Simulation summary

| compound | symmetry | system | functional | remark | result |
|---|---|---|---|---|---|
| monoclinic GaIn₃O₆ | Cm | biaxially strained by +1.6% in the (001) plane | PBE | - | ΔE vs. the undeformed cell 2.419 meV/atom; mean in-plane stress (negative in compression) 2.006 GPa |
| orthorhombic SnPbGe₂ | Pmm2 | biaxially strained by -2.4% in the (100) plane | PET-OMAD-S (machine-learned potential) | - | ΔE vs. the undeformed cell 7.129 meV/atom; mean in-plane stress (negative in compression) -1.671 GPa |
| monoclinic Sr₂HfZrN₄ | C2/m | under uniaxial strain of +4.5% in the [100] direction | PBEsol | - | ΔE vs. the undeformed cell 27.12 meV/atom; uniaxial tensile stress (negative in compression) 13.63 GPa |
| tetragonal In₂GaAl₃P₆ | P-4m2 | biaxially strained by -3% in the (110) plane | GFN1-xTB (tight binding) | - | ΔE vs. the undeformed cell 13.14 meV/atom; mean in-plane stress (negative in compression) -3.165 GPa |
| quartz (silica) | P3₁21 | ε_biax = -3% in the (0001) plane, all other strains zero | non-SCC DFTB (tight binding) | - | ΔE vs. the undeformed cell 5.617 meV/atom; mean in-plane stress (negative in compression) -2.628 GPa |
| monoclinic Si₅GeN₈ | Pm | +3% strain along the [100] axis, no transverse cell relaxation | PET-MAD-S 1.6 (machine-learned potential) | - | ΔE vs. the undeformed cell 10.77 meV/atom; uniaxial tensile stress (negative in compression) 10.74 GPa |
| monoclinic CdHg₂S₃ | Cm | ε_biax = -3% in the (100) plane, all other strains zero | PBEsol | - | ΔE vs. the undeformed cell 21.27 meV/atom; mean in-plane stress (negative in compression) -4.586 GPa |
| wurtzite InSb | P63mc | -1% biaxial strain in the (0001) plane | PET-OMAD-S+D3(BJ) (machine-learned potential) | - | ΔE vs. the undeformed cell 1.742 meV/atom; mean in-plane stress (negative in compression) -0.859 GPa |
| rhombohedral CoMnO₃ | R-3 | biaxially strained by +1.6% in the (0001) plane | PBEsol | not the ground state; doubtful | ΔE vs. the undeformed cell 4.322 meV/atom |
| tetragonal sodium carbide | I4₁/acd | biaxially strained by +0.75% in the (001) plane | PET-OMAD-S (machine-learned potential) | - | ΔE vs. the undeformed cell 0.388 meV/atom; mean in-plane stress (negative in compression) 0.471 GPa |
| cubic iron monoaluminide | Pm-3m | biaxially strained by -1% in the (001) plane | MEAM (force field) | - | ΔE vs. the undeformed cell 0.752 meV/atom; mean in-plane stress (negative in compression) -0.927 GPa |
| Sn₂WCrS₈ | - | nanosheet, +1.5% equibiaxial in-plane strain | PBEsol | - | ΔE vs. the undeformed cell 2.563 meV/atom; mean in-plane 2D stress (positive = tensile) 1.262 N/m |
| Li2TaNbO6 | R-3 | -4.5% biaxial strain in the (0001) plane, other dimensions held | PBEsol | - | ΔE vs. the undeformed cell 49.22 meV/atom; mean in-plane stress (negative in compression) -17.43 GPa |
| tetragonal Fe₂Co₂N | P4/mmm | ε_biax = +1.6% in the (001) plane, all other strains zero | MACE-MPA-0 (machine-learned potential) | - | ΔE vs. the undeformed cell 7.167 meV/atom; mean in-plane stress (negative in compression) 6.647 GPa |
| orthorhombic Fe₂PtPdNi₄ | Pmmm | ε_biax = +2% in the (001) plane, all other strains zero | EAM (force field) | - | ΔE vs. the undeformed cell 9.479 meV/atom; mean in-plane stress (negative in compression) 6.026 GPa |
| monoclinic YLuCl₆ | C2 | under uniaxial strain of +1% in the [100] direction | rev-vdW-DF2 | - | ΔE vs. the undeformed cell 0.110 meV/atom; uniaxial tensile stress (negative in compression) 0.073 GPa |
| CuPt-ordered InGaAs₂ | - | biaxially strained by +2.4% in the (0001) plane | LAK | - | ΔE vs. the undeformed cell 11.90 meV/atom; mean in-plane stress (negative in compression) 2.789 GPa |
| rhombohedral SnSSe | R3m | under uniaxial strain of +0.8% in the [1-100] direction | SevenNet-0 (machine-learned potential) | - | ΔE vs. the undeformed cell 0.196 meV/atom; uniaxial tensile stress (negative in compression) 0.290 GPa |
| CuAu-ordered GaAlN₂ | - | +4.5% shear deformation between [110] and [001] | SevenNet-0 (machine-learned potential) | - | ΔE vs. the undeformed cell 10.04 meV/atom; τ 6.407 GPa |
| orthorhombic Mo₄IrPt₃ | Pmm2 | ε_biax = -2.25% in the (001) plane, all other strains zero | PET-MAD-S 1.6 (machine-learned potential) | - | ΔE vs. the undeformed cell 31.07 meV/atom; mean in-plane stress (negative in compression) -15.61 GPa |
| cubic nickel disilicide | Fm-3m | under uniaxial strain of -2% in the [111] direction | GFN1-xTB (tight binding) | - | ΔE vs. the undeformed cell 0.781 meV/atom; uniaxial tensile stress (negative in compression) -1.200 GPa |
| trigonal HgZnS₂ | P3m1 | +4.5% shear deformation between [1-100] and [11-20] | SevenNet-0 (machine-learned potential) | - | ΔE vs. the undeformed cell 2.501 meV/atom; τ 0.755 GPa |
| trigonal Li₂PbMgP₂O₈ | P-3 | under uniaxial strain of +1.6% in the [11-20] direction | PBE | - | ΔE vs. the undeformed cell 1.077 meV/atom; uniaxial tensile stress (negative in compression) 1.966 GPa |
| Pd3P | Pnma | +1.6% uniaxial strain along [010] | PET-OMAD-S (machine-learned potential) | - | ΔE vs. the undeformed cell 1.587 meV/atom; uniaxial tensile stress (negative in compression) 2.163 GPa |
| orthorhombic GeSi₂O₆ | C222 | biaxially strained by -1% in the (001) plane | rigid-ion Morse (force field) | - | ΔE vs. the undeformed cell 1.224 meV/atom; mean in-plane stress (negative in compression) -1.324 GPa |
| high-temperature clinoenstatite (magnesium metasilicate) | C2/c | biaxially strained by +1% in the (010) plane | rigid-ion Morse (force field) | - | ΔE vs. the undeformed cell 1.410 meV/atom; mean in-plane stress (negative in compression) 2.052 GPa |
| trigonal MgZnTe₂ | P3m1 | ε_biax = +2% in the (0001) plane, all other strains zero | LDA | - | ΔE vs. the undeformed cell 7.168 meV/atom; mean in-plane stress (negative in compression) 1.826 GPa |
| Si2GeSn | P3m1 | +1.5% uniaxial strain along [11-20] | r2SCAN | - | ΔE vs. the undeformed cell 2.000 meV/atom; uniaxial tensile stress (negative in compression) 1.819 GPa |
| cubic Mo₆PtAl | Pm-3 | biaxially strained by +0.8% in the (110) plane | PET-OMat-S (machine-learned potential) | - | ΔE vs. the undeformed cell 1.826 meV/atom; mean in-plane stress (negative in compression) 2.346 GPa |
| hcp cobalt | - | biaxially strained by -0.8% in the (0001) plane | MEAM (force field) | - | ΔE vs. the undeformed cell 1.679 meV/atom; mean in-plane stress (negative in compression) -3.106 GPa |
| Sn2GeSi5 | Cm | +0.8% uniaxial strain along [001] | GFN1-xTB (tight binding) | - | ΔE vs. the undeformed cell 0.298 meV/atom; uniaxial tensile stress (negative in compression) 0.499 GPa |
| rutile TiO2 | P42/mnm | +2.4% biaxial strain in the (100) plane, other dimensions held | Buckingham (force field) | - | ΔE vs. the undeformed cell 18.07 meV/atom; mean in-plane stress (negative in compression) 11.25 GPa |